Simulation summary

- NiIrSbO₆ (P4₂nm): r2SCAN+U density 7.97 g/cm³, energy above competing phases 34 meV/atom
- Pb₂Sb (P-3m1), spin polarisation off: r2SCAN+rVV10 density 9.32 g/cm³, cohesive energy 2.95 eV/atom, states at Fermi level 0.529 per eV per atom
- MgOsH₈ (I-4): r2SCAN density 4.72 g/cm³, energy above competing phases 125 meV/atom, cohesive energy 2.91 eV/atom
- NbCo₂ (I4/mmm): r2SCAN+rVV10 density 8.75 g/cm³, energy above competing phases 47 meV/atom, cohesive energy 5.62 eV/atom, states at Fermi level 0.57 per eV per atom
- MnN₂ (P-4m2): r2SCAN density 3.65 g/cm³, energy above competing phases 961 meV/atom, cohesive energy 3.70 eV/atom, states at Fermi level 0.29 per eV per atom
- CoRu₂S₆ (P-3): r2SCAN+rVV10 density 5.76 g/cm³, energy above competing phases 11 meV/atom, cohesive energy 4.74 eV/atom, states at Fermi level 0.15 per eV per atom
- NdTh₂Sb₃Te (Cc): r2SCAN+rVV10 density 8.66 g/cm³, energy above competing phases 28 meV/atom
- bismuth (C2/m): r2SCAN+rVV10 density 10.45 g/cm³, energy above competing phases 67 meV/atom, cohesive energy 2.46 eV/atom, states at Fermi level 0.51 per eV per atom; vs observed: Bi (R-3m): cohesive energy 207 kJ/mol (atomisation energy); Bi (native bismuth, R-3m): density 9.8 g/cm³
- CaBi₂ (Cmcm): r2SCAN+rVV10 density 8.29 g/cm³, energy above competing phases -14 meV/atom, cohesive energy 3.07 eV/atom, states at Fermi level 0.29 per eV per atom
- TbSn₃Bi₅ (P4/mmm): r2SCAN+rVV10 density 9.25 g/cm³, energy above competing phases 166 meV/atom, states at Fermi level 0.57 per eV per atom
- Zr₂Zn₂Sn (Cmmm): r2SCAN density 7.62 g/cm³, energy above competing phases 53 meV/atom, cohesive energy 3.95 eV/atom, states at Fermi level 0.48 per eV per atom
- NbRuS₄ (Imm2): r2SCAN+rVV10 density 4.84 g/cm³, energy above competing phases 128 meV/atom, cohesive energy 5.15 eV/atom, states at Fermi level 0.03 per eV per atom